First-principles data

| Formula | Space group | Case | Theory | Remark | Energy difference E − E$_{FM}$ (reference initialized as FM) [meV per V atom] |
|---|---|---|---|---|---|
| W$_{2}$V$_{2}$Se$_{3}$Te$_{5}$ | P3m1, trigonal | opposite spins on successive (0001) layers | GGA-PBEsol | doubtful: it includes the strain energy of another functional's geometry | 0.02 |